a-Ga₂O₃, Ga atom (with a share of the trapped electrons; neighbours O at 1.89, 1.95 and 1.96 Å; nearest metal Ga at 2.42 Å; 3.6 Å from the defect) at interstitial H (charge -1; as a hydroxyl; nearest metals Ga at 2.6 Å, Ga at 2.6 Å, Ga at 2.8 Å, Ga at 2.9 Å and Ga at 3.1 Å) | DFT (r2SCAN) (remark: a learned potential made the glass; metals trap two of the electrons, and in HSE06 such forms are almost never as stable as charge +1; includes a lasting rearrangement of the glass) | change in atomic-sphere s occupancy Δn_s (same atom, with the defect minus without) 0.11
Si₂N₂O (amorphous), reaction Si-O + NH3 → Si-NH2 + H-O of one molecule with one Si-O bond, at one 1.63 Å bond picked for a low transition state, with the attacked Si bonded to 3 O and 1 N, and the leaving O to 2 Si at an angle of 120° to the bond, before the molecule comes | r2SCAN+rVV10 (remark: a learned potential made the glass) | Bader effective charge of the Si being attacked 3.19 e | leaving O Bader charge -1.62 e
Hf(NMe2)4 adsorbed on bare amorphous InGaZnO4, coverage 0.86 per nm², intact | r2SCAN+rVV10 (remark: partly dissociated, with a bond stretched by over 18%; one small patch, and a learned potential made the glass) | maximum change in C–H bond length upon adsorption -0.012 Å
the gas-phase dissociative electron attachment e⁻ + GeCl3(OPh) → GeCl3 + OPh⁻ | ωB97M-V//ωB97X-D3(BJ) (remark: not checked against measurements) | thermochemical onset at 0 K 0.62 eV
H-covered Si(001)-2×1 with rebonded SB steps, reaction SiH4(g) + H* → SiH3* + H2(g) (exchange with a surface group; the molecule's Si atom gives one of its own H atoms to the leaving group, and takes the surface's) at a surface Si atom that is rebonded to a step, surface supercell of 4.73 nm² | r2SCAN+rVV10 | ZPE(TS) − ZPE(adsorbed state) -0.11 eV | zero-point vibrational energy (ZPVE) correction to the TS energy, relative to the separated reactants -0.08 eV | zero-point vibrational energy (ZPVE) correction to the adsorption energy of the reactant before it reacts 0.03 eV | ΔE_ZPE of the overall reaction, from separated reactants to separated products -0.10 eV
Ti-doped Σ3 (112)[1-10] symmetric tilt grain boundary of fcc Al, Al substitutional site, 2.9 Å off the boundary plane, 1 solute/0.78 nm² | DFT (r2SCAN) (remark: this method missed its lab check; may depend on the cell's size) | E_seg vs. substitutional solute in bulk Al (E_seg < 0: segregation favored) -0.07 eV
perovskite compound BaTiO₃, (111) film clamped to the lattice of SrRuO3, space group R3m, pseudocubic axes a ≤ b ≤ c, single domain at 0 K and fixed strain | DFT-PBEsol (remark: the same calculation in r2SCAN+rVV10 missed its lab check; functionals disagree over twofold along one direction; the cell is polar, so this may be a frozen ferroelectric's response) | lowest eigenvalue of ε(0) 59.4 | principal static dielectric constant ε_2 (ε_1 ≤ ε_2 ≤ ε_3) 85.0 | static relative permittivity ε_r (maximum principal value) 85.7
atomic Br adsorbed on TiN(111), with a full layer of NH in the places of the next N, coverage of 1.08 nm⁻² | r2SCAN+rVV10 (remark: not checked against measurements; an idealized termination) | E_ads (negative for stable adsorption) -2.70 eV | E_ad referenced to 0.5 Br₂ -1.53 eV